Calculated properties

antiperovskite Y₃InC was studied in HSE06 with spin–orbit coupling, where its undoped conductivity over relaxation time (300 K) equals 13 ×10¹⁸ per Ω m s, its undoped conductivity over relaxation time (600 K) equals 15 ×10¹⁸ per Ω m s and its undoped conductivity over relaxation time (900 K) equals 18 ×10¹⁸ per Ω m s.
Within r²SCAN with spin–orbit coupling, CdP₄ in P2₁/c (remark: The undoped crystal's own electrons and holes change the coefficient by 10 μV/K or more up to 10¹⁹ per cm³ at 900 K, and the second set's often at heavier doping and lower temperature too. Those values hang on the gap, and on giving electrons and holes the same relaxation time. r2SCAN usually makes a gap too narrow. HSE06 gives these bands a gap of 1.03 eV) is found to have a undoped conductivity over relaxation time (third, 300 K) of 7.4e-06 ×10¹⁸ per Ω m s, a undoped conductivity over relaxation time (third, 600 K) of 0.0083 ×10¹⁸ per Ω m s and a undoped conductivity over relaxation time (third, 900 K) of 0.11 ×10¹⁸ per Ω m s.
Within r²SCAN with spin–orbit coupling, gamma-GaSe in R3m is found to have a undoped conductivity over relaxation time (a, 900 K) of 0.00087 ×10¹⁸ per Ω m s.
Within HSE06, KNdTe2 in R-3m is found to have a undoped conductivity over relaxation time (900 K) of 0.00010 ×10¹⁸ per Ω m s.
SrMg₂CrN₄ in Pmn2₁ was studied in r²SCAN with spin–orbit coupling, where its undoped conductivity over relaxation time (a, 900 K) equals 0.00016 ×10¹⁸ per Ω m s, its undoped conductivity over relaxation time (b, 900 K) equals 9e-05 ×10¹⁸ per Ω m s and its undoped conductivity over relaxation time (c, 900 K) equals 0.00015 ×10¹⁸ per Ω m s.
ThSiS in I4/mmm was studied in r²SCAN with spin–orbit coupling (remark: The undoped crystal's own electrons and holes change the coefficient by 10 μV/K or more up to 10²¹ per cm³ at 300 K, up to 10²¹ at 600 K and up to 10²¹ at 900 K, and the second set's often at heavier doping and lower temperature too. Those values hang on the overlap, and on giving electrons and holes the same relaxation time. r2SCAN can close a real gap. HSE06 gives these bands no gap), where its undoped conductivity over relaxation time (a, 300 K) equals 290 ×10¹⁸ per Ω m s, its undoped conductivity over relaxation time (a, 600 K) equals 310 ×10¹⁸ per Ω m s, its undoped conductivity over relaxation time (a, 900 K) equals 350 ×10¹⁸ per Ω m s, its undoped conductivity over relaxation time (c, 300 K) equals 23 ×10¹⁸ per Ω m s, its undoped conductivity over relaxation time (c, 600 K) equals 23 ×10¹⁸ per Ω m s and its undoped conductivity over relaxation time (c, 900 K) equals 23 ×10¹⁸ per Ω m s.
NbNiB₂ in Pnma was studied in r²SCAN with spin–orbit coupling (remark: The undoped crystal's own electrons and holes change the coefficient by 10 μV/K or more up to 10²¹ per cm³ at 300 K, up to 10²¹ at 600 K and up to 10²¹ at 900 K, and the second set's often at heavier doping and lower temperature too. Those values, of which some even have their sign reversed, hang on the overlap, and on giving electrons and holes the same relaxation time. r2SCAN can close a real gap), where its undoped conductivity over relaxation time (a, 300 K) equals 270 ×10¹⁸ per Ω m s, its undoped conductivity over relaxation time (a, 600 K) equals 270 ×10¹⁸ per Ω m s, its undoped conductivity over relaxation time (a, 900 K) equals 270 ×10¹⁸ per Ω m s, its undoped conductivity over relaxation time (b, 300 K) equals 170 ×10¹⁸ per Ω m s, its undoped conductivity over relaxation time (b, 600 K) equals 180 ×10¹⁸ per Ω m s and its undoped conductivity over relaxation time (b, 900 K) equals 180 ×10¹⁸ per Ω m s.
Within r²SCAN with spin–orbit coupling, Ba₃SrGe₂ in Ibam (remark: The undoped crystal's own electrons and holes change the coefficient by 10 μV/K or more up to 10¹⁹ per cm³ at 300 K, up to 10¹⁹ at 600 K and up to 10²⁰ at 900 K, and the second set's often at heavier doping and lower temperature too. Those values, of which some even have their sign reversed, hang on the gap, and on giving electrons and holes the same relaxation time. r2SCAN usually makes a gap too narrow. HSE06 gives these bands a gap of 0.24 eV) is found to have a undoped conductivity over relaxation time (a, 300 K) of 0.27 ×10¹⁸ per Ω m s, a undoped conductivity over relaxation time (a, 600 K) of 1.6 ×10¹⁸ per Ω m s, a undoped conductivity over relaxation time (a, 900 K) of 3.8 ×10¹⁸ per Ω m s, a undoped conductivity over relaxation time (b, 300 K) of 0.031 ×10¹⁸ per Ω m s, a undoped conductivity over relaxation time (b, 600 K) of 0.24 ×10¹⁸ per Ω m s and a undoped conductivity over relaxation time (b, 900 K) of 0.65 ×10¹⁸ per Ω m s.